{"formula": "trigonal LaPtSn", "sg": "P31m, trigonal", "case": "neutral Vac_Pt center (next to 3 La and 6 Sn), 27 atoms per supercell, pure elements as reference", "xc": "HSE06", "remark": "doubtful: it includes the strain energy of another functional's geometry", "formation energy [eV]": 2.9}